DFT results

At the ωB97X-D3(BJ) level, gaseous Si(O)H(OH)⁺ (doublet, cation of: hydrido(hydroxo)oxosilicon) shows a spin population (Hirshfeld) of the terminal hydrogen attached to the central silicon of 0.01 and a Hirshfeld spin on the coordinated OH group of 0.02.